Computed values

| Crystal | Symmetry | System | Method | Remark | Formation energy E_f [eV] |
|---|---|---|---|---|---|
| Hf3Co2Ni2Si5 | Pmm2 | neutral Si-on-Co antisite defect (next to 2 Hf and 6 Si), 24-atom supercell, referenced to the pure elements | hybrid DFT (HSE06) | doubtful: it includes the strain energy of another functional's geometry | -0.01 |